Simulation summary

With r2SCAN ΔSCF on r2SCAN+rVV10 geometries, we obtain for a C atom (bonded to 3 H and N; one of 3 alike) of intact adsorbed AlH3(NMe3) on hydroxylated α-Al2O3(0001), with 15.3 bridging OH per nm² (coverage 0.73 per nm²) (remark: its lab check passed, but had no case like this) a binding energy Eb of the carbon 1s level with respect to the vacuum level of the surface without adsorbates (calibrated to one measured line) of 290.88 eV.
Calculations on Re on Ga's site in wurtzite GaN [P63mc] (charge +1, spin 1/2, about Cs symmetry, nucleus: Ga with 4 N at 1.93 to 1.97 Å, 3.15 Å from the atom with the most spin) with PBEsol on HSE06 geometries yield a Voronoi spin population of the atom of 0.000 electrons.
With r²SCAN, we obtain for an In atom (bonded to 5 O; 3.50 Å from the defect) at interstitial H (charge -1; as H on metal; nearest metals In at 1.8 Å, Zn at 2.4 Å, Zn at 2.5 Å, In at 2.8 Å and Zn at 3.0 Å) in a-InGaZnO (In:Ga:Zn = 2:1:3) (remark: not checked against measurements; a learned potential made the glass; usually not the lowest form at this charge; without the cell's charged background, about 0.2 eV higher per unit of positive charge; with the core hole its sign may differ) an initial-state indium 1s core-electron binding energy minus its mean value in the film without defects of 0.22 eV and a change in the atom's initial-state In 1s binding energy on introducing the defect of -0.03 eV.
With RPBE//r2SCAN+rVV10, we obtain for the reaction Hf(OH)2* + 2 Cl* → Hf vacancy + HfCl2(OH)2(g) at a top Hf atom (originally bonded to 4 O and 3 Cl) on chlorine-terminated m-HfO2(-111) with a Cl surface density of 9.2 nm⁻² (1.31 nm² surface cell) (remark: not checked against measurements; a state may be metastable; includes the strain of a crowded layer; may include a rearrangement of the surface) a desorption energy of the volatile etch product of 0.07 eV.
With rev-vdW-DF2, we obtain for Ru(CO)5* + O* -> Ru(CO)4* + CO2* on Ru (0001) (remark: this method missed its lab check; a ligand is bound by another atom than usual; the barrier may be far too high, as the path may not begin at the reactant's lowest pose; the path's real top is probably higher; only an estimate, as no saddle converged) an Ea relative to separately adsorbed reactants of 1.50 eV.
With r²SCAN, we obtain for an O atom (bonded to 4 Zn; 3.98 Å from the defect) at interstitial H (charge -1; as a hydroxyl; nearest metals Ga at 2.3 Å, Zn at 2.3 Å, Zn at 2.6 Å, Zn at 2.7 Å and Zn at 2.8 Å) in amorphous In-Ga-Zn oxide (In:Ga:Zn = 1:3:6) (remark: not checked against measurements; a learned potential made the glass; metals trap two of the electrons, and in HSE06 such forms are almost never as stable as charge +1; without the cell's charged background, about 0.2 eV higher per unit of positive charge; with the core hole its sign may differ) an initial-state oxygen 1s core-electron binding energy minus its mean value in the film without defects of -0.01 eV and a change in the atom's initial-state O 1s binding energy on introducing the defect of -0.02 eV.
With r2SCAN molecular dynamics, we obtain for one impact of a neutral 50 eV Ar atom on adsorbate-free TiN(100) (incident at 55° from the normal, on a line that passes 1.00 Å from N at the top and 0.68 Å from Ti 0.2 Å below the top, slab at 0 K, depths below the host's highest atom, negative above it) (remark: one trajectory, not a mean) an E_kin of the slab at 26 fs of 0.13 eV, an E_kin of the slab at 30.5 fs of 1.63 eV, an E_kin of the slab at 44.7 fs of 8.62 eV, an E_kin of the slab at 59.2 fs of 12.79 eV, an E_kin of the slab at 76.9 fs of 9.21 eV and an E_kin of the slab at 94.6 fs of 10.06 eV.
Calculations on the gas-phase ion-pair formation e⁻ + SiF2(SMe) → SiF2⁻ + SMe⁺ (rearranged) + e⁻ with ωB97M-V//ωB97X-D3(BJ) (remark: not checked against measurements) yield a 0 K thermochemical threshold energy of 9.11 eV.
With LAK on r2SCAN geometries, we obtain for an O atom (bonded to 3 Ga; to 2 Ga and 1 Zn without the defect; 3.62 Å from the defect) at interstitial H (charge -1; as a hydroxyl; nearest metals Ga at 2.5 Å, Ga at 2.8 Å, Ga at 2.8 Å, Ga at 2.8 Å and Zn at 3.2 Å) in amorphous Ga-Zn oxide (Ga:Zn = 5:1) (remark: such values missed their lab check; a learned potential made the glass; metals trap two of the electrons; the sign means little, as η is near 1) a ¹⁷O NMR quadrupolar coupling parameter C_Q of 3.54 MHz.
With r2SCAN+rVV10, we obtain for the band of the antisymmetric Si-H stretch of SiH3 bonded to C (mixed with the antisymmetric Si-H stretch of SiH3 bonded to Si; one mode per cell) at the reacting site after the step Si2H6(g) → SiH3* + SiH3* (at the two atoms of one dimer (bare Si and bare C)) on Si (001) (2×1 phase, H-capped elsewhere) (cell area 2.4 nm²) (remark: the product may have lower forms) a ν̃_harm of 2218 cm^-1, an anharmonic wavenumber ν̃_anh (Morse approximation) of 2141 cm^-1 and a harmonic freq. (deuterated, H → D) of 1602 cm^-1.
Calculations on an O atom (bonded to 2 Si at 1.61 to 1.63 Å with an angle of 147°; 2.5 Å from the defect's centre; 1.0 Å into the amorphous SiO2 from the Si0.75Ge0.25/SiO2 interface at the channel's upper face) at an O vacancy with added F (charge +1; at the Si0.75Ge0.25/SiO2 interface at the channel's upper face) in a stack of HfO2/SiO2 on s-Si0.75Ge0.25(001) (pseudomorphic to Si) with r2SCAN ΔSCF on HSE06 geometries (remark: atoms' shifts narrowly missed their lab check; one small model of the interface; the alloy is an ordered stand-in) yield an O 1s core-electron binding energy (CEBE) minus its mean inside the amorphous SiO2 on the channel's top face without the defect of 0.17 eV.
Calculations on interstitial C near the interface of nitrided SiO2 on the polar faces of 4H-SiC (0.6 Å into the amorphous SiO2 from interface 2, the C face, (000-1), of 4H-SiC against nitrided SiO2, bonded to 1 C + 3 Si at charge +2, bonded to 1 C + 2 Si at charge -4, Fermi level at the VBM of 4H-SiC, against graphite) with r²SCAN (remark: one site in one model; includes a wider rearrangement of the stack; its rebonding leaves an atom further out short of a bond; the defect moves or rebonds away from this site; not checked against measurements) yield a formation energy, charge state -2 of 7.86 eV.